formula & space group & case & method & remark & result \\
\hline
the reaction CHC* + O* → C2* + OH* on Mo(321) & - & - & harmonic transition-state theory on RPBE//rev-vdW-DF2 & - & log10(kf/s⁻¹) at 200 °C, per site at unit coverages -2.2; log10(kf/s⁻¹) at 300 °C, per site at unit coverages 0.4; log10(kf/s⁻¹) at 400 °C, per site at unit coverages 2.3; base-10 logarithm of the per-site reverse rate constant in s⁻¹ at 300 °C and unit coverages 3.6 \\
4H-SiC & P63mc & B on C's site next to interstitial C, 4H polytype, charge 0, spin 1/2, on the quasi-cubic site of C, about Cs symmetry, nucleus: B with 1 C at 1.39 Å and 2 Si at 1.87 to 1.90 Å, part of the defect, 1.39 Å from the atom with the most spin & PBEsol on HSE06 geometries & this charge is never the stable one & ¹¹B isotropic HFCC -12.2 MHz; A_dip(¹¹B) (A∥ = A_iso + 2A_dip) 7.41 MHz; CQ(¹¹B) 5.01 MHz; ∫(ρ↑ − ρ↓) dV over the atom's Voronoi cell 0.084 electrons \\
HfF4(100) with one added HfF4 unit & - & reaction HfBr2* + F* + SiBr4(g) → HfBr3* + SiFBr3(g) at the added Hf atom (originally bonded to 6 F), 1.52 nm² cell & rev-vdW-DF2//r²SCAN+rVV10 & not checked against measurements & ligand-uptake reaction energy -0.17 eV \\
gaseous ZnCl(NC4H8) & - & name: chloro(pyrrolidino)zinc & ωB97X-D3(BJ) & - & d(Zn–Cl) 2.093 Å; d(Zn–N) 1.799 Å; Cl–Zn–N angle 177 degrees \\
the gas-phase dissociation SiCl3(NCO) → SiCl2(NCO) + Cl & - & - & PBE0-D3(BJ)//ωB97X-D3(BJ) & not checked against measurements & energy required to break the bond at T = 0 K 4.63 eV \\
gaseous TiCl(OMe) & - & name: chloro(methoxo)titanium & r²SCAN-D4//ωB97X-D3(BJ) & not checked against measurements & vertical ionisation energy (VIE) 7.34 eV; adiabatic ionization energy (AIE) 7.06 eV; vertical electron affinity (VEA) 0.65 eV; adiabatic electron affinity EA_ad 0.69 eV; vertical photodetachment energy of the anion 0.72 eV \\
bare Ge(100) slab with p(2×2) dimer buckling & - & O atom (bonded to 3 Ge of the surface) of reacted O2 (split into 2 × O (on Ge)), surface coverage 0.78 nm⁻² & HSE06 ΔSCF on r²SCAN+rVV10 geometries & not checked against measurements; other products may be lower & O 1s BE shift from O with 2 bonded H neighbors in H2O vapor -4.49 eV \\
substitutional fluorine impurity (F_O) in amorphous Ga2O3 & - & O site originally coordinated by three Ga atoms at 1.90, 1.90 and 1.98 Å & HISS & a learned potential made the glass; not checked against measurements; one site in one model & energy of the oxygen vacancy filling reaction with half a molecule of F2 (defect charge 0 unfilled and +1 filled, Fermi level at the conduction band minimum, negative if favoured) -3.55 eV; energy of the oxygen vacancy filling reaction with half a molecule of F2 (defect charge +2 unfilled and +1 filled, Fermi level at the conduction band minimum, negative if favoured) -5.63 eV \\
non-crystalline In–Ga–Zn oxide with [In]:[Ga]:[Zn] = 5:1:3 & - & In atom (with a share of the trapped electrons; neighbours O at 2.06, 2.17, 2.30 and 2.39 Å; nearest metal In at 2.92 Å; 1.68 Å from the defect) at an O vacancy (charge 0; the missing O was bonded to 3 In and 1 Zn; nearest metals In at 1.7 Å, In at 1.8 Å, In at 2.7 Å, Zn at 2.7 Å and In at 3.6 Å) & r²SCAN ΔSCF & not checked against measurements; a learned potential made the glass & XPS chemical shift ΔEb of the In 3d level relative to its mean in the defect-free film 0.03 eV \\
gas-phase dissociation HfI(NMe2)3 → HfI(NMe2)2 + NMe2 & - & - & PBE0-D3(BJ)//ωB97X-D3(BJ) & not checked against measurements & energy required to break the bond at T = 0 K 4.13 eV \\
gas-phase dissociative ionization e⁻ + AlMe(SH) → Al(SH) + CH3⁺ + 2 e⁻ & - & - & CCSD(T)//ωB97X-D3(BJ) & not checked against measurements & thermochemical reaction threshold ΔE(0 K) 11.47 eV \\
monoclinic HfO2 & - & N at an interstitial site adjacent to N at an interstitial site, charge -2, on the O site with 3 Hf at 2.04 to 2.14 Å, atom: N with 1 N at 1.24 Å and 3 Hf at 2.19 to 2.60 Å, part of the defect & DFT-r2SCAN & - & ground-state partial charge on nitrogen from Bader analysis -0.55 e \\
bare Co(0001) & - & Cl atom (in Cl2Si; bonded to Si) of reacted Si2Cl6 (split into Cl3Si2 (on Co) and 3 × Cl (on Co)), coverage 1.19 per nm² & RPBE ΔSCF on r²SCAN+rVV10 geometries & its lab check passed, but had no case like this; other products may be lower & Cl 2p3/2 core-electron binding energy (CEBE) from EF on a scale anchored to one measured line 198.95 eV \\
In2O3 in the amorphous phase & - & In atom (bonded to 6 O; 2.78 Å from the defect) at interstitial H (charge -1; as a hydroxyl; nearest metals In at 2.7 Å, In at 2.7 Å, In at 2.8 Å, In at 3.0 Å and In at 3.1 Å) & DFT-r2SCAN & not checked against measurements; a learned potential made the glass; it may ionize in a larger cell; metals trap two of the electrons, and in HSE06 such forms are almost never as stable as charge +1; without the cell's charged background, about 0.2 eV higher per unit of positive charge; with the core hole its sign may differ & initial-state In 1s core-level binding energy shift relative to the In average in the defect-free film 0.32 eV; initial-state chemical shift of the In 1s XPS binding energy from the same atom's defect-free value 0.36 eV \\
H3PO4-aided reaction of Si(NH2)2F-NH2 (SiN cluster model) with liquid water to break the Si-N bond & - & 3 extra explicit H2O, [etchant] = 1 M, associative alternative to the lowest pathway found & PBE0-D3(BJ)/SMD//B3LYP-D4 & this method missed its lab check; ωB97M-V's Si-N barriers are far below those from measured etch rates & Gibbs energy of activation at 25 °C taken as the largest increase from the reactants or any preceding minimum 102.7 kJ mol⁻¹ \\
amorphous InGaZnO4 generated with a cooling rate of 3 K/ps & - & O atom (bonded to 2 In and 1 Ga; 3.97 Å from the defect) at interstitial H (charge -1; as H on metal; nearest metals Ga at 1.6 Å, Zn at 2.0 Å, Zn at 2.4 Å, Ga at 3.1 Å and Zn at 3.1 Å) & DFT-r2SCAN & not checked against measurements; a learned potential made the glass; usually not the lowest form at this charge; without the cell's charged background, about 0.2 eV higher per unit of positive charge; with the core hole its sign may differ & initial-state O 1s core-level binding energy shift relative to the O average in the defect-free film -0.76 eV; initial-state chemical shift of the O 1s XPS binding energy from the same atom's defect-free value 0.10 eV \\